First-principles data

Formula  Symmetry  Case  Method  Remark  Result
K_i in amorphous ZnSnO₃  -  total charge +1, sample mean over the set of cells  r2SCAN meta-GGA  not checked against measurements; a learned potential made the glass  barrier to migrate 10 Å from its lowest site 2.59 eV
hexagonal La₂O₃  P3̄m1  point defect Cu(La), total magnetic moment 1 μB for q = -1 and 0 μB for q = -2  DD-r2SCAN  it has rearranged away from the named sites  transition level above valence band (-1/-2) 3.16 eV; transition level below conduction band (-1/-2) 2.87 eV
the reaction Ir(C2H4)2(acac)(g) + 2 N2H4(g) → Ir(s) + 3/2 C2H4(g) + 4 HCN(g) + 2 CO(g) + 13/2 H2(g)  -  acac: acetylacetonate  optB88-vdW//rev-vdW-DF2  this method missed its lab check, putting depositions too far uphill  electronic reaction energy 7.11 eV; reaction free energy with each gas at 1 bar (200 °C) -2.21 eV; reaction free energy with each gas at 1 bar (300 °C) -3.76 eV; reaction free energy with each gas at 1 bar (400 °C) -5.32 eV
amorphous In-Ga-Zn oxide (In:Ga:Zn = 5:1:3)  -  O atom (bonded to 4 In; 3.95 Å from the defect) at an O vacancy (charge 0; the missing O was bonded to 3 In and 1 Zn; nearest metals Zn at 1.7 Å, In at 2.0 Å, In at 2.2 Å, In at 2.8 Å and Zn at 3.0 Å)  LAK on r2SCAN geometries  such values missed their lab check; a learned potential made the glass; it may ionize in a larger cell  quadrupole coupling C_Q of ¹⁷O -2.12 MHz
gallium zinc oxide (amorphous, 5 Ga per 1 Zn)  -  Ga atom (bonded to 4 O at 1.83 to 1.93 Å), melt-quench model no. 8, without defects  r2SCAN with semicore states  such values missed their lab check; a learned potential made the glass; the sign means little, as η is near 1  quadrupole coupling C_Q of ⁷¹Ga 20.2 MHz
wurtzite AlN  -  C(N)–Zr(Al) complex, charge state 0  r2SCAN meta-GGA  -  Bader charge of Al (mean over 3 atoms 2.4 Å from the defect's centre) 2.37 e; Bader charge of N (mean over 3 atoms 2.5 Å from the defect's centre) -2.21 e; Bader charge of N (mean over 6 atoms 3.9 Å from the defect's centre) -2.40 e; Bader charge of Al (mean over 3 atoms 3.9 Å from the defect's centre) 2.40 e; Bader charge of Al (one atom 4.0 Å from the defect's centre) 2.40 e; Bader charge of Al (one atom 5.9 Å from the defect's centre) 2.40 e
clean Si(001)-2×1  -  reaction GeH3C4H9(g) → GeH2C4H9* + H* (dissociative adsorption) at neighbouring atoms of two dimers in one row (bare Si and bare Si), 2.36 nm² cell  transition-state theory on HSE06-D3(BJ)//r2SCAN+rVV10  r2SCAN+rVV10 missed its lab check on barriers; a state with two lone dangling bonds may have a lower, spin-polarized form  log10 of the rate constant of crossing the barrier in s⁻¹ (from the adsorbed state, 400 °C) 9.1; log10 of the rate constant of crossing the barrier in s⁻¹ (from the adsorbed state, 600 °C) 9.9; log10 of the rate constant of crossing the barrier in s⁻¹ (from the adsorbed state, 800 °C) 10.4; log10 of the rate constant of crossing the barrier in s⁻¹ (from the adsorbed state, 1000 °C) 10.7
VN  P-6m2  dissolved Pt, rich limits set by the pure elements or spontaneous vacancies, ignoring other compounds  PBEsol on r2SCAN geometries  the same calculation in r2SCAN missed its lab check; this route is in doubt  equilibrium activation energy of diffusion by V vacancies, from its most stable site (V-rich) 7.03 eV; equilibrium activation energy of diffusion by V vacancies, from its most stable site (N-rich) 4.28 eV
an O vacancy near the interface of SiO2 on the polar faces of GaN  -  2.8 Å into the amorphous SiO2 from interface 2, the N face, (000-1), of GaN against SiO2, total charge 0, reaction: Si-Si + H2 → Si-H + H-Si  HSE06 hybrid DFT  one path at one site in one model; not checked against measurements  energy of the initial state relative to the neutral site alone and H2 in the gas 0.05 eV; energy of the transition state relative to the neutral site alone and H2 in the gas 1.15 eV; energy of the final state relative to the neutral site alone and H2 in the gas -1.71 eV
B3 AlAs  -  Te(As)–Hᵢ complex, charge 0, C3v symmetry, local vibrational mode: the 2nd highest of 2, a bend or wag of H across its bond to Al, 2-fold degenerate  r2SCAN meta-GGA  -  share of the mode's kinetic energy (on the defect's H) 0.96
paired Nb_W and C_Se substitutionals at adjacent sites in free-standing monolayer 2H-WSe₂  -  -  rev-vdW-DF2  a lower bound, as the guest's own compounds aren't counted; not checked against measurements  formation energy when neutral (W-rich, with Nb from bcc Nb and C from graphite) 1.47 eV; formation energy when neutral (Se-rich, with Nb from bcc Nb and C from graphite) 0.73 eV
Au  Fm3̄m  vacancy-mediated migration of potassium, Au-site substitutional–vacancy pair, vacancy also on the Au site  PBEsol on r2SCAN geometries  the same calculation in r2SCAN missed its lab check on differences between solutes  activation energy of diffusion with equilibrium vacancies 0.88 eV; activation energy of diffusion at a fixed vacancy concentration 0.22 eV